Simulation summary

We ran HSE06 on La6Zn4AlSn (space group I4/mmm) and found that its density of states within about 0.4 eV of the Fermi energy is 0.686 states/eV per atom.

We ran PBEsol on SnAlSe$_{2}$ (space group I4/mcm) and found that its density of states within about 0.4 eV of the Fermi energy is 0.291 states/eV per atom, its arithmetic mean of the Voigt and Reuss shear moduli is 14.24 GPa, its Young's modulus E in the Hill approximation is 38.07 GPa, its second-order elastic constant C$_{11}$ is 65.36 GPa, its second-order elastic constant C$_{12}$ is 36.20 GPa and its second-order elastic constant C$_{13}$ is 11.75 GPa.

We ran r²SCAN+SOC on Ti$_{6}$Zr$_{3}$CN$_{2}$ (space group C2/m) (biaxially strained by +2.4% in the (001) plane) and found that its density of states within about 0.4 eV of the Fermi energy is 0.670 states/eV per atom, its strain energy E$_{s}$ is 15.35 meV atom⁻¹ and its average of the two in-plane principal stresses (tension taken as positive) is 6.393 GPa.

When Zn$_{2}$Ag$_{2}$Cd$_{4}$SrBa (space group Amm2) is calculated with HSE06, the density of states within about 0.4 eV of the Fermi energy is 0.501 states/eV per atom, the arithmetic mean of the Voigt and Reuss shear moduli is 14.03 GPa, the Young's modulus E in the Hill approximation is 37.73 GPa, the highest phonon frequency at q = 0 for the cell used in the calculation is 163.8 cm-1, the energy relative to the composition-weighted average of BaCd$_{2}$AgZn and SrCd$_{2}$AgZn in their I4mm forms is 0.683 meV atom⁻¹ and the Poisson's ratio ν$_{H}$ in the Hill approximation is 0.344.

When HgSn$_{2}$PbTe$_{4}$ (space group P2/m) is calculated with vdW-DF3-opt1, the density of states within about 0.4 eV of the Fermi energy is 0.360 states/eV per atom.

When Pt$_{3}$Pd$_{3}$Co$_{2}$ (space group Fmmm) is calculated with v2-sregTM, the density of states within about 0.4 eV of the Fermi energy is 1.418 states/eV per atom, the spin polarisation in the vicinity of the Fermi level is -56.79 % and the maximum atom-resolved spin moment is 2.093 Bohr magnetons.

We ran HSE06 on Ni$_{2}$PtCo (space group F222) and found that its density of states within about 0.4 eV of the Fermi energy is 0.322 states/eV per atom, its spin polarisation in the vicinity of the Fermi level is -41.20 % and its maximum atom-resolved spin moment is 2.331 Bohr magnetons.

When SrYPt2Zn (space group F222) is calculated with PBEsol, the density of states within about 0.4 eV of the Fermi energy is 0.499 states/eV per atom and the highest phonon frequency at q = 0 for the cell used in the calculation is 208.7 cm-1.

We ran GAM on Ir$_{2}$CoScB$_{2}$ (space group Cccm) (biaxially strained by +1% in the (010) plane) and found that its density of states within about 0.4 eV of the Fermi energy is 0.497 states/eV per atom, its strain energy E$_{s}$ is 3.077 meV atom⁻¹ and its average of the two in-plane principal stresses (tension taken as positive) is 4.281 GPa.

We ran SCAN on V2Pd5Pt (space group I4/mmm) and found that its density of states within about 0.4 eV of the Fermi energy is 0.881 states/eV per atom, its spin polarisation in the vicinity of the Fermi level is 61.37 % and its maximum atom-resolved spin moment is 1.533 Bohr magnetons.

We ran r2SCAN on Al$_{6}$IrCo$_{2}$Ti$_{3}$ (space group Cmmm) and found that its density of states within about 0.4 eV of the Fermi energy is 0.638 states/eV per atom, its highest phonon frequency at q = 0 for the cell used in the calculation is 383.6 cm-1 and its energy relative to the composition-weighted average of TiCoAl$_{2}$ and TiIrAl$_{2}$ in their P4/mmm forms is 0.272 meV atom⁻¹.

We ran optB88-vdW on Nb$_{2}$Ti$_{2}$SeS (space group Imma) and found that its density of states within about 0.4 eV of the Fermi energy is 0.686 states/eV per atom.

We ran r2SCAN on GaV$_{5}$ (space group P2/m) and found that its density of states within about 0.4 eV of the Fermi energy is 0.979 states/eV per atom and its highest phonon frequency at q = 0 for the cell used in the calculation is 317.7 cm-1.

When Zn$_{5}$MgTe$_{6}$ (space group P$\bar{3}$1m) is calculated with LDA (VWN), the density of states within about 0.4 eV of the Fermi energy is 0.361 states/eV per atom.

When IrPtAl2 (space group Cmme) is calculated with HISS, the density of states within about 0.4 eV of the Fermi energy is 0.321 states/eV per atom and the highest phonon frequency at q = 0 for the cell used in the calculation is 429.2 cm-1.

When BiNi$_{3}$ (space group Fmmm) is calculated with vdW-DF3-opt2, the density of states within about 0.4 eV of the Fermi energy is 1.036 states/eV per atom.